First-principles data

dysprosium deposited on gallium antimonide (001) | r2SCAN with HSE06 band edges (remark: this method failed a lab check: a barrier's change between two contacts on one III–V crystal; this method failed a lab check: a barrier's change between two nitrides or other such compounds on Si or Ge; 4f levels left out) | Schottky barrier height for electrons -0.05 eV | Schottky barrier height for holes 0.59 eV
bcc niobium(110)/columbite magnesium niobate (100) interface | r2SCAN+rVV10 with HSE06 band edges (remark: this method failed a lab check: a barrier's change between two metals on one substrate) | Schottky barrier height for electrons 0.76 eV | Schottky barrier height for holes 4.42 eV
α-W(110)/tetragonal silver gallium sulfide (110) interface | r2SCAN+rVV10 with HSE06 band edges (remark: this method failed a lab check: a barrier's change between two metals on one substrate) | Schottky barrier height for electrons 0.19 eV | Schottky barrier height for holes 2.08 eV
rhombohedral SrSn$_{2}$As$_{2}$(0001)/chalcopyrite-type CuPN$_{2}$(110) interface | r2SCAN+rVV10 with HSE06 band edges (remark: this method failed a lab check: a barrier's change between two metals on one substrate) | Schottky barrier height for electrons 1.99 eV | Schottky barrier height for holes 1.29 eV
cubic yttrium monoselenide (100)/tetragonal lead titanate (100) interface | r2SCAN+rVV10 with HSE06 band edges (remark: this method failed a lab check: a barrier's change between two metals on one substrate) | Schottky barrier height for electrons 0.03 eV | Schottky barrier height for holes 2.83 eV
hexagonal Ti$_{2}$InN(0001)/trigonal SrMg$_{2}$Bi$_{2}$(0001) interface | r2SCAN+rVV10 with HSE06 band edges (remark: this method failed a lab check: a barrier's change between two metals on one substrate) | Schottky barrier height for electrons -0.13 eV
NbRh$_{3}$ deposited on 3C-SiC(001) | r2SCAN with HSE06 band edges (remark: this method failed its lab check) | Schottky barrier height for electrons 0.73 eV | Schottky barrier height for holes 1.49 eV
NiSb2 on Si(111) | r2SCAN with HSE06 band edges (remark: this method failed its lab check) | Schottky barrier height for electrons 0.54 eV | Schottky barrier height for holes 0.58 eV
a-Si$_{0.7}$Mg$_{0.3}$O$_{1.7}$/SiGe stack | r2SCAN with hybrid band edges (remark: a learned potential made the glass; this method failed its lab check) | conduction band offset (CBO, Si$_{0.7}$Mg$_{0.3}$O$_{1.7}$ minus SiGe) 2.66 eV | valence band offset (VBO, barrier for holes from SiGe into Si$_{0.7}$Mg$_{0.3}$O$_{1.7}$) 4.903 eV
Ge(001)/NiGe(010) heterointerface with Bi atoms occupying Ge sites, 1.55 x 10^14 cm^-2 | r²SCAN (remark: the Fermi level reaches a band edge; an idealized interface; this method failed its lab check) | electron Schottky barrier height 0.23 eV | valence-band Schottky barrier 0.13 eV
Fm-3m Co2MnGa(110) on F-43m GaP(110) | r2SCAN+rVV10 with HSE06 band edges (remark: this method failed a lab check: a barrier's change between two metals on one substrate) | Schottky barrier height for electrons 0.92 eV | Schottky barrier height for holes 1.29 eV
Rh2Si on AlSb(110) | r2SCAN with HSE06 band edges (remark: this method failed a lab check: a barrier's change between two contacts on one III–V crystal; this method failed a lab check: a barrier's change between two nitrides or other such compounds on Si or Ge) | Schottky barrier height for electrons 0.92 eV | Schottky barrier height for holes 0.65 eV
film of tungsten(110) on calcium titanate (100) | r2SCAN+rVV10 with HSE06 band edges | Schottky barrier height for electrons 0.13 eV
vanadium disilicide deposited on silicon(001), with segregated Sn | r2SCAN with HSE06 band edges (remark: this method failed its lab check) | Schottky barrier height for electrons 0.63 eV | Schottky barrier height for holes 0.49 eV
VPt$_{3}$ deposited on c-BN(110) | r2SCAN with HSE06 band edges (remark: this method failed its lab check) | Schottky barrier height for electrons 3.25 eV | Schottky barrier height for holes 2.54 eV
titanium monoboride deposited on InAlAs$_{2}$(001) | r2SCAN with HSE06 band edges (remark: this method failed its lab check) | Schottky barrier height for electrons 0.78 eV | Schottky barrier height for holes 0.58 eV
dititanium nitride deposited on zinc sulfide (110) | r2SCAN with HSE06 band edges (remark: this method failed its lab check) | Schottky barrier height for electrons 1.17 eV | Schottky barrier height for holes 2.19 eV
ScPt$_{3}$ deposited on cadmium telluride (110) | r2SCAN with HSE06 band edges (remark: this method failed its lab check) | Schottky barrier height for electrons 0.15 eV | Schottky barrier height for holes 1.09 eV
film of ruthenium aluminide (110) on barium fluoride (110) | r2SCAN+rVV10 with HSE06 band edges | Schottky barrier height for electrons 3.45 eV
single-layer germanium selenide supported on chromium(110) | r2SCAN+rVV10 with HSE06 band edges (remark: the sheet didn't stay whole; this method failed a lab check: a barrier's change between two contacts, against spectra) | Schottky barrier height for electrons 0.926 eV | Schottky barrier height for holes 0.945 eV
sodium deposited on zinc oxide (10$\bar{1}$0) | r2SCAN with HSE06 band edges (remark: this method failed its lab check) | Schottky barrier height for electrons -0.13 eV | Schottky barrier height for holes 2.63 eV
Zn(0001) on AlN(10−10) (wurtzite structure) | r2SCAN+rVV10 with HSE06 band edges | Schottky barrier height for electrons 2.68 eV
rhombohedral Ti$_{5}$Al$_{2}$C$_{3}$(0001)/antiperovskite Sr$_{3}$BiN(110) interface | r2SCAN+rVV10 with HSE06 band edges (remark: this method failed a lab check: a barrier's change between two metals on one substrate) | Schottky barrier height for electrons 0.57 eV
single-layer hafnium diselenide supported on hafnium nitride (100) | r2SCAN+rVV10 with HSE06 band edges (remark: this method failed a lab check: a barrier's change between two contacts, against spectra) | Schottky barrier height for electrons 0.129 eV | Schottky barrier height for holes 1.007 eV
monolayer MoSSe (Se side down) on Y(10-10) | r2SCAN+rVV10 with HSE06 band edges (remark: this method failed a lab check: a barrier's change between two contacts, against spectra) | Schottky barrier height for electrons 0.666 eV | Schottky barrier height for holes 1.281 eV
Pnma IrGe(101) on P-6m2 InSe(0001) | r2SCAN+rVV10 with HSE06 band edges (remark: this method failed a lab check: a barrier's change between two metals on one substrate) | Schottky barrier height for electrons 0.03 eV | Schottky barrier height for holes 1.07 eV
cubic niobium nitride (100)/orthorhombic magnesium heptaboride (010) interface | r2SCAN+rVV10 with HSE06 band edges (remark: this method failed a lab check: a barrier's change between two metals on one substrate) | Schottky barrier height for electrons 1.36 eV | Schottky barrier height for holes 0.79 eV
osmium diboride deposited on aluminum nitride (0001) | r2SCAN with HSE06 band edges (remark: this method failed its lab check) | Schottky barrier height for electrons 2.96 eV | Schottky barrier height for holes 2.65 eV
ErZn12 on CdTe(110) | r2SCAN with HSE06 band edges (remark: this method failed its lab check; 4f levels left out) | Schottky barrier height for electrons 0.42 eV | Schottky barrier height for holes 0.83 eV
film of hafnium(0001) on Sr-terminated strontium hafnate (101) | r2SCAN+rVV10 with HSE06 band edges | Schottky barrier height for electrons 1.43 eV
Ir(111) on TiO2(101) (anatase structure) | r2SCAN+rVV10 with HSE06 band edges | Schottky barrier height for electrons 0.48 eV
film of cobalt(0001) on sodium fluoride (001) | r2SCAN+rVV10 with HSE06 band edges | Schottky barrier height for electrons 4.05 eV